{"formula": "Fe2Rh", "sg": "#164", "xc": "DFT-r2SCAN", "N_3d(EF) of Fe in states/(eV·Fe atom)": 0.19, "N_4d(EF) of Rh in states/(eV·Rh atom)": 0.12}